DFT results

Calculations on FeGeO<sub>3</sub>(OH) in Cc with r²SCAN yield a lead of the best altermagnetic order over the best other of -2.1 meV per magnetic atom.

Calculations on Si<sub>4</sub>ON<sub>5</sub>H in Cm with derived from diffusion Monte Carlo on cohesion (with LDA's fixed nodes) and from the RPA on formation and cohesion (on r2SCAN's orbitals) yield a shortfall of the RPA's cohesive energy of 0.27 eV per atom.

Calculations on AuIrO4 in P21/c with r²SCAN yield a computed band gap of 0.00 eV.

Calculations on BeMoO<sub>4</sub> in P-1 with HSE06 yield a computed least direct gap of 5.00 eV.